Mg$_{4}$Sb$_{2}$O$_{9}$ (space group P$\bar{3}$c1, #165) by r2SCAN => linear pressure coefficient of E$_{g}$ 41.6 meV/GPa, calculated V(dE_g/dV) -6.49 eV, calculated V(∂E$_{g}$^dir/∂V) -6.51 eV, bulk modulus (K) 156 GPa
CoPt$_{12}$Cu$_{3}$ (space group P4/mmm, #123) by r2SCAN => average volume per atom 14.4 Å^3/atom